Computed values

[DFT-r2SCAN] FeCo (space group P4mm, No. 99): electronic density of states near the Fermi level (within about 0.4 eV) = 0.436 states/eV per atom, degree of spin polarisation around EF = -41.76 %, highest spin moment of any atom = 3.078 μB [lab value: FeCo (Pm-3m): ordered moment 2.9 μB (for Fe, ordered alloy, neutron diffraction and magnetometer)]
[optPBE-vdW] CuAgPt2Sc4 (space group R-3m, No. 166), neutral antisite Cu on the Ag sublattice, supercell size: 32 atoms: electronic density of states near the Fermi level (within about 0.4 eV) = 0.722 states/eV per atom
[r2SCAN+rVV10] Al5Ni2Pt2Ru (space group P4mm, No. 99): electronic density of states near the Fermi level (within about 0.4 eV) = 0.370 states/eV per atom
[DFT-HSE06] RuSc2MgC (space group P4/mmm, No. 123): electronic density of states near the Fermi level (within about 0.4 eV) = 0.233 states/eV per atom
[DFT-PBEsol] In3Zn2La2 (space group P21/m, No. 11), Zn-site Ga, 1 of 8 replaced: electronic density of states near the Fermi level (within about 0.4 eV) = 0.472 states/eV per atom
[DFT-HSE06] K4W2OCl10 (space group Fmmm), Br substituting for Cl (3-fold site), 1 in 20 (remark: doubtful: the cells may differ in a second way, such as a distortion that only some of them made, so their differences needn't come from the stated change): electronic density of states near the Fermi level (within about 0.4 eV) = 0.239 states/eV per atom
[vdW-DF2] SnPdAg2 (space group P-6m2, No. 187), Pd-site In, 1 of 9 replaced (remark: doubtful): electronic density of states near the Fermi level (within about 0.4 eV) = 0.462 states/eV per atom
[MS-B86bl] rock-salt TiC (space group Fm-3m), Cr substituting for Ti, 12.5% Cr: electronic density of states near the Fermi level (within about 0.4 eV) = 0.297 states/eV per atom, degree of spin polarisation around EF = 51.18 %, total spin moment ms of the cell = 1.808 μB, highest spin moment of any atom = 1.602 μB
[AM05] Nb2Ta3Hf2C7 (space group I4mm, No. 107): electronic density of states near the Fermi level (within about 0.4 eV) = 0.304 states/eV per atom
[DFT-r2SCAN] PdTa2 (space group Fmmm, No. 69), neutral vacant Ta site, supercell size: 27 atoms: electronic density of states near the Fermi level (within about 0.4 eV) = 0.738 states/eV per atom
[DFT-HSE06] GeS (space group Amm2, No. 38), Ge-site Sb (4-fold site), 1 of 12 replaced: electronic density of states near the Fermi level (within about 0.4 eV) = 0.131 states/eV per atom
[DFT-PBEsol] Co8Ni (space group I4/mmm): electronic density of states near the Fermi level (within about 0.4 eV) = 1.130 states/eV per atom, degree of spin polarisation around EF = -62.38 %, highest spin moment of any atom = 1.677 μB